Computed values

crystal  symmetry  system  theory  result  measured
ZrTi2NbN4  P4/mmm  -  DFT-PBEsol  C33 631.4 GPa; C44 130.9 GPa; Poisson's ratio νH in the Hill approximation 0.251; speed of sound (longitudinal, polycrystalline) 8.823 km s⁻¹; transverse sound velocity vt of the polycrystalline aggregate 5.090 km s⁻¹; elastic Debye temperature θD 772.5 K  -
Sr4Ir4TlCdSi2  I4mm, tetragonal  -  DFT-r2SCAN  volume per atom 24.4 Å³/atom  -
Ga2GeS  R-3m, rhombohedral  keeping the Sc2GeS lattice  DFT (LDA)  density of states within about 0.2 eV of the Fermi energy 0.436 states/eV per atom; mean Fermi velocity ⟨vF⟩ 8.303 10⁵ m/s  -
Sc2NiSb  Amm2, orthorhombic  keeping the Sc2NiAs lattice  r²SCAN+rVV10  density of states within about 0.2 eV of the Fermi energy 0.496 states/eV per atom; mean Fermi velocity ⟨vF⟩ 3.370 10⁵ m/s  -
ZrMoN  P4/nmm, tetragonal  -  DFT-r2SCAN  volume per atom 13.5 Å³/atom  -
zinc-blende cadmium sulphide  -  sheared by +4.5% between the [110] and [001] axes  DFT-HSE06  calculated band-gap energy 2.03 eV  unstrained CdS (zincblende, F-43m): band gap 2.4 eV (300 K, direct)
PbSc2SnO6  R3  -  DFT-r2SCAN  lattice parameter a 5.541 Å; unit cell dimension c 14.73 Å; crystal density 6.510 g/cm3; average nearest-neighbor distance 2.097 Å  -
MgYInCu  F-43m  -  TM  density of states within about 0.2 eV of the Fermi energy 0.343 states/eV per atom; mean Fermi velocity ⟨vF⟩ 7.578 10⁵ m/s  -
hafnon (hafnium silicate)  -  ε = -3% along [110], all other strain components zero  DFT-HSE06  calculated smallest valence-to-conduction band gap at the same k-point 7.847 eV  -
Cd3SbBr2Cl  Pm, monoclinic  -  DFT (LDA)  calculated smallest valence-to-conduction band gap at the same k-point 0.403 eV  -
CFC-12  Fdd2, orthorhombic  pressurized to 6 GPa  r²SCAN+D3(BJ)  volume per atom 14.9 Å³/atom  -
Ga5PAsSb3  R3m  -0.8% biaxial strain in the (10-10) plane  PET-OMAD-S (machine-learned potential)  lowest ω_opt(Γ) (< 0 if imaginary) 32.90 1/cm  -